HfZr5VSb2 in Amm2 was studied in PBEsol, where its mean distance from Hf to its 2 nearest neighbours equals 2.993 Å.
HfZr3SiC2 in Cmcm was studied in r²SCAN, where its mean distance from Hf to its 2 nearest neighbours equals 2.290 Å.
Within r²SCAN, HfZr5C2P2 in Amm2 is found to have a mean distance from Hf to its 2 nearest neighbours of 2.253 Å.